DFT results

Compound & Symmetry & System & lab value & Method & Result \\
\hline
In$_4$AuSb$_5$ & R3m, #160 & - & - & PET-OMat-S (machine-learned potential) & formation energy from the elements -0.05 eV per atom \\
AlSb & F-43m & - & static permittivity 11 (zincblende) & DFT-PBEsol & static ε$_r$ 13.3 \\
Li$_3$In & Fm-3m, #225 & - & - & DFT-PBEsol & V/N 17.7 Å³/atom \\
ZrMoS$_4$ & P-6m2, #187 & -2.4% biaxial strain in the (0001) plane & - & PBE+D3(BJ) & lowest Γ-point phonon frequency excluding acoustic modes (imaginary reported as negative) 26.42 cm^-1 \\
PdCo3GeSi3 & R3 & - & - & DFT-PBE & density of states within about 0.2 eV of the Fermi energy 0.444 states/eV per atom \\
CoNiBr$_4$ & - & 2D form, +0.75% biaxial strain in its plane & - & DFT-PBE & work function Φ 5.97 eV \\
GeSSe & P3m1, #156 & -0.5% uniaxial strain along [1-100] & - & PBE+D3(BJ) & V/N 20.8 Å³/atom \\
matlockite-type SrFCl & P4/nmm, #129 & +2.4% biaxial strain in the (001) plane, other dimensions held & - & DFT (r2SCAN) & calculated energy gap 6.64 eV \\